Within LAK with a full core hole on r²SCAN geometries, an O atom (neighbours Ga at 1.83 Å (which has 4 O), In at 2.10 Å (6 O), In at 2.14 Å (5 O)) in non-crystalline In–Ga–Zn oxide with [In]:[Ga]:[Zn] = 1:2:1 (sample 4, generated by quenching, no defect introduced, smeared by 1 eV, energy axis anchored to the peak position measured for ZnO) (remark: such values missed their lab check; a learned potential made the glass) is found to have a rising-edge energy at 0.25 Mb in the O K-edge absorption spectrum of 531.90 eV, an O K-edge XAS intensity-weighted average energy (IWAE, 528–548 eV) of 538.59 eV, an energy of the 1st of 4 peaks in the oxygen K-edge X-ray absorption spectrum of 533.3 eV, an energy of the 2nd of 4 peaks in the O K-edge XANES of 539.4 eV, a position of the 3rd of 4 oxygen K-edge X-ray absorption peaks of 543.7 eV and an O K-edge NEXAFS peak position (4th of 4) of 546.2 eV.

Within r²SCAN with a full core hole, an O atom (neighbours Zn at 1.92 Å (which has 4 O), In at 2.03 Å (6 O), In at 2.13 Å (6 O); 3.4 Å from the defect) at an O vacancy (charge 0; the missing O was bonded to 2 In and 2 Zn; nearest metals In at 1.3 Å, In at 1.8 Å, Zn at 2.3 Å, Zn at 2.7 Å and Ga at 3.5 Å) in amorphous In-Ga-Zn oxide (In:Ga:Zn = 2:1:1) (1 eV broadening, energy scale calibrated to ZnO's measured peak) (remark: such values missed their lab check; a learned potential made the glass; includes a lasting rearrangement of the glass) is found to have a rising-edge energy at 0.25 Mb in the O K-edge absorption spectrum of 531.52 eV, an O K-edge XAS intensity-weighted average energy (IWAE, 528–548 eV) of 538.41 eV, an energy of the 1st of 3 peaks in the oxygen K-edge X-ray absorption spectrum of 533.3 eV, an energy of the 2nd of 3 peaks in the O K-edge XANES of 539.1 eV and a position of the 3rd of 3 oxygen K-edge X-ray absorption peaks of 544.9 eV.

An O atom (neighbours In at 2.08 Å (which has 5 O), In at 2.11 Å (5 O), In at 2.19 Å (6 O)) in glassy In₂O₃ (sample 2, generated by quenching, no defect introduced, smeared by 1 eV, energy axis anchored to the peak position measured for ZnO) was studied in r²SCAN with half a core hole (remark: such values missed their lab check; a learned potential made the glass), where its rising-edge energy at 0.25 Mb in the O K-edge absorption spectrum equals 530.79 eV, its O K-edge XAS intensity-weighted average energy (IWAE, 528–548 eV) equals 538.34 eV, its energy of the 1st of 4 peaks in the oxygen K-edge X-ray absorption spectrum equals 532.9 eV, its energy of the 2nd of 4 peaks in the O K-edge XANES equals 535.1 eV, its position of the 3rd of 4 oxygen K-edge X-ray absorption peaks equals 539.6 eV and its O K-edge NEXAFS peak position (4th of 4) equals 546.6 eV.

An O atom (neighbours Ga at 1.83 Å (which has 4 O), Zn at 2.05 Å (4 O), Zn at 2.20 Å (4 O), In at 2.24 Å (5 O); 3.28 Å from the defect) at an O vacancy (charge +2; the missing O was bonded to 1 Ga and 3 Zn; nearest metals Zn at 2.1 Å, Zn at 2.4 Å, Ga at 2.5 Å, Ga at 2.9 Å and Zn at 3.2 Å) in non-crystalline In–Ga–Zn oxide with [In]:[Ga]:[Zn] = 1:3:6 (1 eV broadening, energies calibrated against the measured ZnO peak) was studied in LAK with a full core hole on r²SCAN geometries (remark: such values missed their lab check; a learned potential made the glass; the structure isn't a minimum in HSE06; includes a lasting rearrangement of the glass), where its rising-edge energy at 0.25 Mb in the O K-edge absorption spectrum equals 532.01 eV, its O K-edge XAS intensity-weighted average energy (IWAE, 528–548 eV) equals 538.27 eV, its energy of the 1st of 2 peaks in the oxygen K-edge X-ray absorption spectrum equals 533.5 eV and its energy of the 2nd of 2 peaks in the O K-edge XANES equals 536.5 eV.

Within r²SCAN with half a core hole, an O atom (neighbours Zn at 1.93 Å (which has 4 O), In at 2.18 Å (5 O), In at 2.21 Å (6 O), In at 2.30 Å (5 O)) in a-In-Zn-O (cation ratio In:Zn = 1:1) (sample 1, generated by quenching, no defect introduced, smeared by 1 eV, energy axis anchored to the peak position measured for ZnO) (remark: such values missed their lab check; a learned potential made the glass) is found to have a rising-edge energy at 0.25 Mb in the O K-edge absorption spectrum of 531.63 eV, an O K-edge XAS intensity-weighted average energy (IWAE, 528–548 eV) of 538.25 eV, an energy of the 1st of 4 peaks in the oxygen K-edge X-ray absorption spectrum of 533.4 eV, an energy of the 2nd of 4 peaks in the O K-edge XANES of 535.5 eV, a position of the 3rd of 4 oxygen K-edge X-ray absorption peaks of 538.8 eV and an O K-edge NEXAFS peak position (4th of 4) of 541.5 eV.

An O atom (neighbours In at 2.07 Å (which has 5 O), In at 2.14 Å (6 O), In at 2.15 Å (5 O), In at 2.19 Å (6 O)) in non-crystalline In–Ga–Zn oxide with [In]:[Ga]:[Zn] = 10:1:1 (sample 1, generated by quenching, no defect introduced, smeared by 1 eV, energy axis anchored to the peak position measured for ZnO) was studied in r²SCAN with half a core hole (remark: such values missed their lab check; a learned potential made the glass), where its rising-edge energy at 0.25 Mb in the O K-edge absorption spectrum equals 531.68 eV, its O K-edge XAS intensity-weighted average energy (IWAE, 528–548 eV) equals 539.04 eV, its energy of the 1st of 4 peaks in the oxygen K-edge X-ray absorption spectrum equals 533.6 eV, its energy of the 2nd of 4 peaks in the O K-edge XANES equals 535.6 eV, its position of the 3rd of 4 oxygen K-edge X-ray absorption peaks equals 537.9 eV and its O K-edge NEXAFS peak position (4th of 4) equals 540.6 eV.

An O atom (neighbours Ga at 1.88 Å (which has 5 O), Zn at 2.08 Å (4 O), In at 2.12 Å (5 O), Zn at 2.44 Å (5 O)) in amorphous InGaZnO4 (defect-free, quenched sample 7, 1 eV broadening, energy scale calibrated to ZnO's measured peak) was studied in LAK with a full core hole on r²SCAN geometries (remark: such values missed their lab check; a learned potential made the glass), where its rising-edge energy at 0.25 Mb in the O K-edge absorption spectrum equals 531.73 eV, its O K-edge XAS intensity-weighted average energy (IWAE, 528–548 eV) equals 538.37 eV, its energy of the 1st of 2 peaks in the oxygen K-edge X-ray absorption spectrum equals 534.2 eV and its energy of the 2nd of 2 peaks in the O K-edge XANES equals 537.9 eV.

Within r²SCAN with half a core hole, an O atom (neighbours Ga at 1.89 Å (which has 4 O), Ga at 2.11 Å (5 O), In at 2.16 Å (5 O), Zn at 2.17 Å (4 O); 1.68 Å from the defect) at an O vacancy (charge +2; the missing O was bonded to 1 In, 1 Ga and 1 Zn; nearest metals Zn at 2.0 Å, Ga at 2.5 Å, In at 2.5 Å, Zn at 3.2 Å and Ga at 3.6 Å) in non-crystalline In–Ga–Zn oxide with [In]:[Ga]:[Zn] = 4:2:3 (1 eV broadening, energies calibrated against the measured ZnO peak) (remark: such values missed their lab check; a learned potential made the glass) is found to have a rising-edge energy at 0.25 Mb in the O K-edge absorption spectrum of 532.59 eV, an O K-edge XAS intensity-weighted average energy (IWAE, 528–548 eV) of 538.63 eV, an energy of the 1st of 3 peaks in the oxygen K-edge X-ray absorption spectrum of 534.6 eV, an energy of the 2nd of 3 peaks in the O K-edge XANES of 537.5 eV and a position of the 3rd of 3 oxygen K-edge X-ray absorption peaks of 546.4 eV.

An O atom (neighbours Ga at 1.83 Å (which has 4 O), Ga at 1.84 Å (4 O), In at 2.21 Å (6 O)) in non-crystalline In–Ga–Zn oxide with [In]:[Ga]:[Zn] = 1:1:2 (sample 1, generated by quenching, no defect introduced, smeared by 1 eV, energy axis anchored to the peak position measured for ZnO) was studied in r²SCAN with a full core hole (remark: such values missed their lab check; a learned potential made the glass), where its rising-edge energy at 0.25 Mb in the O K-edge absorption spectrum equals 532.49 eV, its O K-edge XAS intensity-weighted average energy (IWAE, 528–548 eV) equals 538.54 eV, its energy of the 1st of 2 peaks in the oxygen K-edge X-ray absorption spectrum equals 535.4 eV and its energy of the 2nd of 2 peaks in the O K-edge XANES equals 539.7 eV.

An O atom (neighbours Ga at 1.86 Å (which has 4 O), Zn at 2.12 Å (4 O), In at 2.16 Å (5 O), Zn at 2.18 Å (4 O); 2.54 Å from the defect) at an O vacancy (charge +2; the missing O was bonded to 1 In, 1 Ga and 2 Zn; nearest metals In at 2.3 Å, Zn at 2.4 Å, Zn at 2.5 Å, Ga at 3.1 Å and Zn at 3.2 Å) in amorphous In-Ga-Zn oxide (In:Ga:Zn = 4:1:1) (1 eV broadening, energy scale calibrated to ZnO's measured peak) was studied in r²SCAN with half a core hole (remark: such values missed their lab check; a learned potential made the glass; includes a lasting rearrangement of the glass), where its rising-edge energy at 0.25 Mb in the O K-edge absorption spectrum equals 531.82 eV, its O K-edge XAS intensity-weighted average energy (IWAE, 528–548 eV) equals 538.53 eV and its E_peak of the O K-edge absorption (single peak) equals 536.0 eV.

Within r²SCAN with half a core hole, an O atom (neighbours Zn at 1.86 Å (which has 4 O), Zn at 1.89 Å (4 O), In at 2.08 Å (5 O)) in non-crystalline In–Ga–Zn oxide with [In]:[Ga]:[Zn] = 1:1:4 (sample 4, generated by quenching, no defect introduced, smeared by 1 eV, energy axis anchored to the peak position measured for ZnO) (remark: such values missed their lab check; a learned potential made the glass) is found to have a rising-edge energy at 0.25 Mb in the O K-edge absorption spectrum of 531.30 eV, an O K-edge XAS intensity-weighted average energy (IWAE, 528–548 eV) of 538.67 eV, an energy of the 1st of 2 peaks in the oxygen K-edge X-ray absorption spectrum of 536.9 eV and an energy of the 2nd of 2 peaks in the O K-edge XANES of 546.3 eV.

An O atom (of a hydroxyl; neighbours Zn at 2.05 Å (which has 4 O), Zn at 2.09 Å (4 O), Zn at 2.13 Å (5 O); H at 0.968 Å; 0.97 Å from the defect) at interstitial H (charge +1; as a hydroxyl; nearest metals Zn at 2.3 Å, Zn at 2.4 Å, Zn at 2.5 Å, Zn at 2.6 Å and Zn at 2.7 Å) in a-In-Zn-O (cation ratio In:Zn = 1:3) (1 eV broadening, energies calibrated against the measured ZnO peak) was studied in LAK with a full core hole on r²SCAN geometries (remark: such values missed their lab check; a learned potential made the glass), where its rising-edge energy at 0.25 Mb in the O K-edge absorption spectrum equals 533.06 eV, its O K-edge XAS intensity-weighted average energy (IWAE, 528–548 eV) equals 539.37 eV, its energy of the 1st of 2 peaks in the oxygen K-edge X-ray absorption spectrum equals 535.0 eV and its energy of the 2nd of 2 peaks in the O K-edge XANES equals 538.9 eV.

An O atom (neighbours Ga at 2.00 Å (which has 5 O), In at 2.09 Å (5 O), In at 2.14 Å (6 O), In at 2.18 Å (5 O)) in amorphous In-Ga oxide (In:Ga = 3:1) (defect-free, quenched sample 1, 1 eV broadening, energy scale calibrated to ZnO's measured peak) was studied in r²SCAN with a full core hole (remark: such values missed their lab check; a learned potential made the glass), where its rising-edge energy at 0.25 Mb in the O K-edge absorption spectrum equals 531.80 eV, its O K-edge XAS intensity-weighted average energy (IWAE, 528–548 eV) equals 538.77 eV, its energy of the 1st of 3 peaks in the oxygen K-edge X-ray absorption spectrum equals 533.4 eV, its energy of the 2nd of 3 peaks in the O K-edge XANES equals 537.9 eV and its position of the 3rd of 3 oxygen K-edge X-ray absorption peaks equals 541.0 eV.

An O atom (neighbours Ga at 1.82 Å (which has 4 O), In at 2.08 Å (5 O), In at 2.15 Å (6 O)) in a-In-Ga-O (cation ratio In:Ga = 1:1) (sample 1, generated by quenching, no defect introduced, smeared by 1 eV, energy axis anchored to the peak position measured for ZnO) was studied in LAK with a full core hole on r²SCAN geometries (remark: such values missed their lab check; a learned potential made the glass), where its rising-edge energy at 0.25 Mb in the O K-edge absorption spectrum equals 531.91 eV, its O K-edge XAS intensity-weighted average energy (IWAE, 528–548 eV) equals 538.69 eV, its energy of the 1st of 4 peaks in the oxygen K-edge X-ray absorption spectrum equals 533.7 eV, its energy of the 2nd of 4 peaks in the O K-edge XANES equals 536.5 eV, its position of the 3rd of 4 oxygen K-edge X-ray absorption peaks equals 541.4 eV and its O K-edge NEXAFS peak position (4th of 4) equals 545.9 eV.

Within r²SCAN with a full core hole, an O atom (neighbours Ga at 1.85 Å (which has 4 O), Ga at 1.86 Å (4 O), In at 2.20 Å (6 O)) in amorphous In-Ga-Zn oxide (In:Ga:Zn = 5:1:3) (defect-free, quenched sample 2, 1 eV broadening, energy scale calibrated to ZnO's measured peak) (remark: such values missed their lab check; a learned potential made the glass) is found to have a rising-edge energy at 0.25 Mb in the O K-edge absorption spectrum of 532.30 eV, an O K-edge XAS intensity-weighted average energy (IWAE, 528–548 eV) of 538.49 eV, an energy of the 1st of 2 peaks in the oxygen K-edge X-ray absorption spectrum of 537.3 eV and an energy of the 2nd of 2 peaks in the O K-edge XANES of 546.4 eV.

An O atom (neighbours Zn at 1.91 Å (which has 4 O), In at 2.06 Å (5 O), In at 2.20 Å (6 O), Zn at 2.26 Å (5 O)) in non-crystalline In–Ga–Zn oxide with [In]:[Ga]:[Zn] = 5:1:6 (sample 2, generated by quenching, no defect introduced, smeared by 1 eV, energy axis anchored to the peak position measured for ZnO) was studied in LAK with a full core hole on r²SCAN geometries (remark: such values missed their lab check; a learned potential made the glass), where its rising-edge energy at 0.25 Mb in the O K-edge absorption spectrum equals 531.28 eV, its O K-edge XAS intensity-weighted average energy (IWAE, 528–548 eV) equals 538.56 eV, its energy of the 1st of 3 peaks in the oxygen K-edge X-ray absorption spectrum equals 534.7 eV, its energy of the 2nd of 3 peaks in the O K-edge XANES equals 537.8 eV and its position of the 3rd of 3 oxygen K-edge X-ray absorption peaks equals 540.7 eV.

The mean spectrum of 8 random O atoms in non-crystalline In–Ga–Zn oxide with [In]:[Ga]:[Zn] = 3:1:2 (sample 4, generated by quenching, no defect introduced, smeared by 1 eV, energy axis anchored to the peak position measured for ZnO) was studied in LAK with a full core hole on r²SCAN geometries (remark: such values missed their lab check; a learned potential made the glass), where its rising-edge energy at 0.25 Mb in the O K-edge absorption spectrum equals 531.42 eV, its O K-edge XAS intensity-weighted average energy (IWAE, 528–548 eV) equals 538.44 eV, its energy of the 1st of 2 peaks in the oxygen K-edge X-ray absorption spectrum equals 534.5 eV and its energy of the 2nd of 2 peaks in the O K-edge XANES equals 537.3 eV.

A random O atom in non-crystalline In–Ga–Zn oxide with [In]:[Ga]:[Zn] = 3:1:1 (no defects) was studied in r²SCAN with a full core hole (remark: such values missed their lab check; a learned potential made the glass), where its photon energy at which the O K-edge absorption cross-section rises to 0.25 Mb (mean of 32 sites, 1 eV broadening, calibrated on the experimental ZnO peak) equals 531.81 eV, its O K-edge XAS leading-edge position at a cross section of 0.25 Mb, minimum over 32 absorbing sites, with 1 eV broadening and energies calibrated to the measured ZnO peak equals 530.67 eV, its highest O K-edge XAS onset energy among 32 sites (at a cross section of 0.25 Mb, broadened by 1 eV, aligned to the experimental ZnO peak) equals 532.84 eV, its spread (1 s.d.) of the X-ray absorption onset at the oxygen K edge among 32 sites equals 0.47 eV, its O K-edge XANES onset at 0.25 Mb (mean of the 8 sites with 2 In and 1 Ga nearest neighbours, broadened by 1 eV, energy scale aligned to the measured ZnO peak) equals 531.93 eV and its ⟨E_onset⟩ of the O K edge (mean of 3 sites coordinated to 2 In + 1 Ga + 1 Zn, σ_abs = 0.25 Mb, broadening 1 eV, aligned to exp. ZnO peak) equals 532.28 eV.

An O atom (neighbours Ga at 1.83 Å (which has 4 O), Ga at 1.83 Å (5 O), Zn at 1.89 Å (4 O)) in non-crystalline In–Ga–Zn oxide with [In]:[Ga]:[Zn] = 1:3:2 (sample 4, generated by quenching, no defect introduced, smeared by 1 eV, energy axis anchored to the peak position measured for ZnO) was studied in r²SCAN with a full core hole (remark: such values missed their lab check; a learned potential made the glass), where its rising-edge energy at 0.25 Mb in the O K-edge absorption spectrum equals 533.14 eV, its O K-edge XAS intensity-weighted average energy (IWAE, 528–548 eV) equals 538.80 eV, its energy of the 1st of 2 peaks in the oxygen K-edge X-ray absorption spectrum equals 535.6 eV and its energy of the 2nd of 2 peaks in the O K-edge XANES equals 539.4 eV.